Compound & System & Method & Remark & Result \\
\hline
Si(111), with one Cl on each top Si atom & etch step (*Si)3SiCl + H2O(g) → (*Si)3Si(OH) + HCl(g) (H2O replacing Cl), 1.15 nm² cell & transition-state theory on RPBE//r2SCAN+rVV10 & r2SCAN+rVV10 missed its lab check on barriers & log10 of the rate of crossing the barrier in s⁻¹ (from the gas at 1 Torr, per free site, 25 °C) -27.8; log10 of the rate of crossing the barrier in s⁻¹ (from the gas at 1 Torr, per free site, 250 °C) -15.3; log10 of the rate of crossing the barrier in s⁻¹ (from the gas at 1 Torr, per free site, 600 °C) -8.5 \\
α-cristobalite SiO$_{2}$(101) with single silanols (one OH per surface Si) at 4.9 per nm² & reaction O-Co(C5H5)* + MeOH → O-Co(OMe)* + CpH (co-reactant's ligand exchange; following O-H* + CoCp2 → O-Co(C5H5)* + CpH; the grafted Co is bonded to one O and one OH of the surface), A = 1.63 nm² per surface cell & transition-state theory on RPBE//r2SCAN+rVV10 & r2SCAN+rVV10 missed its lab check on barriers; a spin crossing wasn't calculated; the reference surface isn't in its lowest form; the reference surface relaxed to a lower form & log10 of the rate of crossing the barrier in s⁻¹ (from the gas at 1 Torr, per free site, 100 °C) -10.1; log10 of the rate of crossing the barrier in s⁻¹ (from the gas at 1 Torr, per free site, 200 °C) -7.8; log10 of the rate of crossing the barrier in s⁻¹ (from the gas at 1 Torr, per free site, 300 °C) -6.3; log10 of the rate of crossing the barrier in s⁻¹ (from the gas at 1 Torr, per free site, 400 °C) -5.3 \\
slab of Ge(111) whose top-layer atoms are each capped with one H & etch step (*Ge)2GeCl2 + HCl(g) → (*Ge)GeCl3 + *GeH (HCl breaking the Ge-Ge back bond; once the site has reacted with 1 HCl), simulation cell of 1.25 nm² & transition-state theory on HSE06-D3(BJ)//r2SCAN+rVV10 with a ωB97M-V cluster correction & r2SCAN+rVV10 missed its lab check on barriers & log10 of the rate of crossing the barrier in s⁻¹ (from the gas at 1 Torr, per free site, 25 °C) -29.0; log10 of the rate of crossing the barrier in s⁻¹ (from the gas at 1 Torr, per free site, 250 °C) -15.1; log10 of the rate of crossing the barrier in s⁻¹ (from the gas at 1 Torr, per free site, 600 °C) -7.6; log10 of the rate constant of crossing the barrier in s⁻¹ (from the adsorbed state, 25 °C) -23.4; log10 of the rate constant of crossing the barrier in s⁻¹ (from the adsorbed state, 250 °C) -8.0 \\
4H-SiC(000$\bar{1}$) surface with each topmost C atom terminated by one H atom & etch step (*Si)3CH + CF3(g) → (*Si)3C• + CHF3(g) (CF3• taking H), simulation cell of 0.98 nm² & transition-state theory on HSE06-D3(BJ)//r2SCAN+rVV10 with a CCSD(T) cluster correction & this method missed its lab check on barriers; on the hexagonally stacked one of this polytype's two terraces; semilocal DFT tends to lower or remove radicals' barriers & log10 of the rate of crossing the barrier in s⁻¹ (from the gas at 1 Torr, per free site, 25 °C) 0.9; log10 of the rate of crossing the barrier in s⁻¹ (from the gas at 1 Torr, per free site, 250 °C) 1.6; log10 of the rate of crossing the barrier in s⁻¹ (from the gas at 1 Torr, per free site, 600 °C) 2.2; log10 of the rate constant of crossing the barrier in s⁻¹ (from the adsorbed state, 25 °C) 8.9; log10 of the rate constant of crossing the barrier in s⁻¹ (from the adsorbed state, 250 °C) 10.3 \\
hydroxylated α-Al$_{2}$O$_{3}$ substrate, (0001) face, bridging OH site density 15.3 nm⁻² & reaction O-AlMe(OiPr)* + H2O2 → O-Al(OMe)(OiPr)* + H2O (oxidant's insertion; following O-H* + AlMe2(OiPr) → O-AlMe(OiPr)* + CH4; the grafted Al is bonded to one O and one OH of the surface), A = 1.37 nm² per surface cell & transition-state theory on r2SCAN+rVV10 & not checked against measurements & log10 of the rate of crossing the barrier in s⁻¹ (from the gas at 1 Torr, per free site, 400 °C) 4.5; log10 of the rate constant of crossing the barrier in s⁻¹ (from the adsorbed state, 100 °C) 6.0; log10 of the rate constant of crossing the barrier in s⁻¹ (from the adsorbed state, 200 °C) 7.4; log10 of the rate constant of crossing the barrier in s⁻¹ (from the adsorbed state, 300 °C) 8.3; log10 of the rate constant of crossing the barrier in s⁻¹ (from the adsorbed state, 400 °C) 9.0 \\
β-Si3N4(0001) with 6.0 NH2 and 6.0 NH per nm² & reaction N-H* + SiHMe3 → N-SiMe3* + H2 (first ligand exchange), 1.50 nm² cell & transition-state theory on HSE06-D3(BJ)//r2SCAN+rVV10 with a CCSD(T) cluster correction & r2SCAN+rVV10 missed its lab check on barriers & log10 of the rate of crossing the barrier in s⁻¹ (from the gas at 1 Torr, per free site, 100 °C) -19.6; log10 of the rate of crossing the barrier in s⁻¹ (from the gas at 1 Torr, per free site, 200 °C) -15.5; log10 of the rate of crossing the barrier in s⁻¹ (from the gas at 1 Torr, per free site, 300 °C) -12.7; log10 of the rate of crossing the barrier in s⁻¹ (from the gas at 1 Torr, per free site, 400 °C) -10.8; log10 of the rate constant of crossing the barrier in s⁻¹ (from the adsorbed state, 100 °C) -12.8; log10 of the rate constant of crossing the barrier in s⁻¹ (from the adsorbed state, 200 °C) -7.7 \\
clean GaAs(110) & etch step CH2F2(g) → CH2F (on 1 As) + F (on 1 Ga) (CH2F2 breaking its C-F bond), simulation cell of 1.35 nm² & transition-state theory on RPBE//r2SCAN+rVV10 & not checked against measurements & log10 of the rate of crossing the barrier in s⁻¹ (from the gas at 1 Torr, per free site, 25 °C) -19.3; log10 of the rate of crossing the barrier in s⁻¹ (from the gas at 1 Torr, per free site, 250 °C) -10.3; log10 of the rate of crossing the barrier in s⁻¹ (from the gas at 1 Torr, per free site, 600 °C) -5.2 \\
Si$_{0.5}$Ge$_{0.5}$(100)(2×1) with two H per dimer (one on each atom) & etch step (*Ge)(*Si)GeF2 + HF(g) → (*Si)GeF3 + *GeH (HF breaking the Ge-Ge back bond; once the site has reacted with 1 HF), reacting Ge with initial Ge–F 1.75, 1.77 Å, Ge–Si 2.39 Å and Ge–Ge 2.43 Å, 2.43 Å bond cleaved, 1.22 nm² supercell & transition-state theory on HSE06-D3(BJ)//r2SCAN+rVV10 & r2SCAN+rVV10 missed its lab check on barriers; one random arrangement of the alloy & log10 of the rate of crossing the barrier in s⁻¹ (from the gas at 1 Torr, per free site, 25 °C) -24.6; log10 of the rate of crossing the barrier in s⁻¹ (from the gas at 1 Torr, per free site, 250 °C) -12.8; log10 of the rate of crossing the barrier in s⁻¹ (from the gas at 1 Torr, per free site, 600 °C) -6.4; log10 of the rate constant of crossing the barrier in s⁻¹ (from the adsorbed state, 25 °C) -20.9; log10 of the rate constant of crossing the barrier in s⁻¹ (from the adsorbed state, 250 °C) -6.6; log10 of the rate constant of crossing the barrier in s⁻¹ (from the adsorbed state, 600 °C) 1.0 \\